First-principles data

| Formula | System | Functional | Remark | Apparent activation energy relative to the gas-phase reactant [eV] |
|---|---|---|---|---|
| the reaction Si2H6* → 2 SiH3* on Mo(110) precovered with 4.5 N(CH3)2 per nm² | 1.12 nm² cell | optB88-vdW//rev-vdW-DF2 | the same calculation in rev-vdW-DF2 missed its lab check on clean surfaces' barriers; only an estimate, as no saddle converged | 0.56 |
| reaction Ru(EtCp)(dmpd)* → Ru(dmpd)* + (EtCp)* on Ru(0001) precovered with 0.6 (EtCp) per nm² | 1.59 nm² cell, dmpd: 2,4-dimethylpentadienyl | RPBE//rev-vdW-DF2 | any barrier to entering the layer is left out; DFT didn't follow the whole path; the saddle is mainly another motion than the bond's breaking | 2.27 |